| crystal | symmetry | functional | remark | atomic volume [A^3/atom] |
|---|---|---|---|---|
| KYCrO3 | Imm2 | PBEsol | not the ground state | 13 |